Q: What does r2SCAN meta-GGA give for CuAlSO (P2/m) (remark: doubtful: the cell and its end members may not have kept one structure)?
A: The enthalpy of mixing ΔH$_{mix}$ from the R-3m end members CuAlO$_{2}$ and CuAlS$_{2}$ is 258.1 meV/atom.